MS2 run on HfGeSi4N8 (space group #6) finished: electron band mass = 0.52 m0
r²SCAN+rVV10 run on BiSbSeTe2 (space group #160) finished: electron band mass = 0.18 m0
PBE run on MgHfZrO5 (space group #38) finished: electron band mass = 1.85 m0
r2SCAN run on ZrSn2S6, sheet finished: electron band mass = 0.73 m0
RPBE+D3 run on ordered Sb2Se0.5Te2.5 (space group #10), freestanding sheet, 3 layers finished: electron band mass = 0.10 m0
LDA run on scandium aluminate (space group #161) finished: electron band mass = 3.09 m0
PBE+D3 run on 2H-tin disulfide, freestanding sheet, 5 layers finished: electron band mass = 0.37 m0
r²SCAN+D3(BJ) run on In5GaTe3Se3 (space group #8) finished: electron band mass = 0.11 m0
PBEsol run on La3AgSiS7 (space group #173) finished: electron band mass = 0.96 m0
r2SCAN run on HfTiSn2O8 (space group P3m1) (remark: doubtful) finished: electron band mass = 8.06 m0
PBEsol run on Cu2GaBSe4 (space group #82) finished: electron band mass = 0.10 m0
PBE+D3(BJ) run on ordered In0.75Ga0.25Se, freestanding sheet finished: electron band mass = 0.17 m0
PBE+D3 run on BeZnGe2As2P2 (space group #5) finished: electron band mass = 0.21 m0
PBE run on GaSc3B2N6 (space group Cm) (remark: doubtful) finished: electron band mass = 0.85 m0
LDA run on Bi4Se3SCl4 (space group #6) finished: electron band mass = 0.32 m0
PBEsol run on ordered Hf2.5Zr0.5N4 (space group #166) finished: electron band mass = 0.25 m0